First-principles data

## exit-channel complex of the gas-phase MoH(O)2Cl + SiH4 → MoH2(O)2 + SiH3Cl ligand exchange, singlet state
r2SCAN-D4//ωB97X-D3(BJ) results
remark: not checked against measurements
ΔH(298 K) relative to separated reactants: 37.8 kJ/mol

## product complex of the gas-phase abstraction Ru(cod)(CO)3 + NH2 → Ru(cyclo[CH2CH2CHCHCH2CHCHCH])(CO)3 + NH3, doublet; cod: 1,5-cyclooctadiene
ωB97M-V//ωB97X-D3(BJ) results
remark: not checked against measurements
ΔH(298 K) relative to separated reactants: -107.8 kJ/mol

## the reactant complex of the gas-phase abstraction Zr(N(CH3)2)4 + H → Zr(CH3NCH2)(N(CH3)2)3 + H2, doublet
r2SCAN-D4//ωB97X-D3(BJ) results
remark: not checked against measurements
ΔH(298 K) relative to separated reactants: -54.5 kJ/mol

## exit-channel complex of the gas-phase WOCl4 + In(CH3)3 → WO(CH3)Cl3 + In(CH3)2Cl ligand exchange, singlet state
PW6B95-D3(BJ)//ωB97X-D3(BJ) results
remark: not checked against measurements
ΔH(298 K) relative to separated reactants: -134.6 kJ/mol

## Al(CH3)2Cl···(CH3)3CNH2 reactant complex on the gas-phase protonolysis pathway to Al((CH3)3CNH)(CH3)Cl + CH4, singlet state
r2SCAN-D4//ωB97X-D3(BJ) results
remark: not checked against measurements
ΔH(298 K) relative to separated reactants: -129.5 kJ/mol

## prereaction complex for the ligand exchange InCl3(g) + BBr3(g) → InBrCl2(g) + BBr2Cl(g), singlet state
PW6B95-D3(BJ)//ωB97X-D3(BJ) results
remark: not checked against measurements
ΔH(298 K) relative to separated reactants: -30.9 kJ/mol

## pre-reactive complex for the protonolysis reaction Nb(CH3)3Cl2 + CH3OH → Nb(CH3O)(CH3)3Cl + HCl in the gas phase, singlet state
PBE0-D3(BJ)//ωB97X-D3(BJ) results
remark: not checked against measurements
ΔH(298 K) relative to separated reactants: -21.2 kJ/mol

## reactant complex of the gas-phase reaction Hf(CH3)2Cp2 + HOSiH2OSiH2OH → Hf(OSiH2OSiH2OH)(CH3)Cp2 + CH4, singlet; path: direct proton transfer from the second OH; second reactant: a molecular model of a pair of neighbouring silanols; surface modeled: silica
PBE0-D3(BJ)//ωB97X-D3(BJ) results
remark: not checked against measurements
ΔH(298 K) relative to separated reactants: -29.8 kJ/mol

## reactant complex of the gas-phase reaction Hf(CH3O)3Cp + SiH(OSiH3)3 → HfH(CH3O)3 + Si(OSiH3)3(cyclo[CHCHCHCHCH]), singlet; second reactant: a molecular model of a hydride; surface modeled: silica
ωB97M-V//ωB97X-D3(BJ) results
remark: not checked against measurements
ΔH(298 K) relative to separated reactants: -58.5 kJ/mol

## product-side complex on the gas-phase silylation pathway from Al(CH3)3 + Si2Cl6 to Al(SiCl3)(CH3)2 + SiCl3CH3, singlet state
ωB97M-V//ωB97X-D3(BJ) results
remark: not checked against measurements
ΔH(298 K) relative to separated reactants: -77.2 kJ/mol

## an intermediate of the gas-phase reaction Mo(N(CH3)2)4 + cyclo[OSiH2OSiH2] → Mo(OSiH2OSiH2N(CH3)2)(N(CH3)2)3, singlet, with both the old and the new bonds; second reactant: a molecular model of a siloxane ring of two Si; surface modeled: silica
PW6B95-D3(BJ)//ωB97X-D3(BJ) (ωB97X-V for some structures) results
remark: not checked against measurements
ΔH(298 K) relative to separated reactants: -86.6 kJ/mol

## reactant complex of the gas-phase protolysis Ir(acac)(cod) + (CH3)3CNH2 → Ir((CH3)3CNH)(cod) + Hacac, singlet; Hacac: acetylacetone (enol), acac: acetylacetonate, cod: 1,5-cyclooctadiene
PBE0-D3(BJ)//ωB97X-D3(BJ) results
remark: not checked against measurements
ΔH(298 K) relative to separated reactants: -21.5 kJ/mol